Within PBEsol + non-self-consistent spin-orbit coupling on rescaled r2SCAN geometries, a free-standing 0.46 nm diameter [10-10] nanowire of Al3Ir [P63/mmc] (8 atoms per repeat, as Al6Ir2) (remark: partly reconstructed from the ideal cut; run without spin, though it may be magnetic) is found to have an electronic density of states at the Fermi energy, N(E_F) of 0.961 states/(eV atom).

A free-standing 0.48 nm thick (10-10) film of Re [P63/mmc] (4 atomic layers, both faces Re-terminated and cut 0.80 Å above the next layer) was studied in PBEsol + non-self-consistent spin-orbit coupling on rescaled r2SCAN geometries, where its electronic density of states at the Fermi energy, N(E_F) equals 0.787 states/(eV atom).